Calculated properties

Q: What does DFT-PBEsol give for BaSr2Au6 (P6/mmm)?
A: The shear modulus (VRH average) is 20.12 GPa, the E_VRH is 54.11 GPa, the elastic tensor component C11 is 116.2 GPa, the elastic tensor component C12 is 84.37 GPa, the elastic tensor component C13 is 36.32 GPa and the elastic tensor component C33 is 52.79 GPa.